Calculations on the band of the torsion of SiH bonded to Si (mixed with the bend of H bonded to two Si; one mode per cell) at the reacting site after the step SiH3* → SiH* + H2(g) (at two bonded surface atoms (Si-SiH3 and Si-H)) on otherwise H-terminated Si(110) (in-plane cell area of 1.3 nm²) with DFT-PBEsol (remark: the product may have lower forms) yield a harmonic vibrational frequency of 476 1/cm.